As2In5Sb3 [I-4m2, no. 119] by hybrid DFT (HSE06) => theoretical smallest direct gap 0.184 eV; vs measured: InAs0.4Sb0.6 (alloy, F-43m): optical gap 0.1 eV (298 K, approximate composition of gap minimum; may be raised by Moss-Burstein shift, optical absorption)
AsCa2H [P-3m1, no. 164] by LAK => theoretical smallest direct gap 1.328 eV
Al7AsInN5P2 [Pm, no. 6] by hybrid DFT (HSE06) => theoretical smallest direct gap 0.342 eV
LiAgGa2Te4 [I-4] by PBE0 => theoretical smallest direct gap 2.489 eV